DFT results

[r2SCAN] amorphous InGaZnO4, O atom (bonded to 1 In and 2 Ga; 2.74 Å from the defect) at an O vacancy (charge 0; the missing O was bonded to 1 In and 2 Ga; nearest metals Ga at 1.9 Å, In at 2.2 Å, Ga at 3.0 Å, In at 3.0 Å and Zn at 3.5 Å) (remark: not checked against measurements; a learned potential made the glass; includes a lasting rearrangement of the glass; with the core hole its sign may differ): ΔEB(O 1s, initial state) with respect to the pristine-film O average = -0.11 eV, initial-state ΔBE(O 1s) vs. the same atom without the defect = -0.15 eV